DFT results

Ag2HN [R3m] by r2SCAN => average DOS within approximately ±0.2 eV of the Fermi level 0.155 states/eV per atom, average electron speed at the Fermi level 2.240 10⁵ m/s